With DFT (r2SCAN), we obtain for Zr₄IrPt in P4/mcc a mean Bader charge (Zr) of 1.05 e, a mean Bader charge (Ir) of -2.25 e and a mean Bader charge (Pt) of -1.96 e.